Computed values

Within r²SCAN, AlBrI2 in P-1, No. 2 (remark: doubtful: it includes the strain energy of another functional's geometry) is found to have a formation energy of -1.10 eV/atom. Within PET-OMat-S (machine-learned potential), Ag4ZrTe4 in I-42m, No. 121 is found to have a formation energy of -0.37 eV/atom. InGaAlTe4 in P-4, No. 81 (P-4 ordering, 67% unlike pairs) was studied in GGA-PBEsol, where its formation energy equals -0.24 eV/atom. Ga3Al2As4Sb in Cm was studied in GGA-PBEsol, where its formation energy equals -0.30 eV/atom.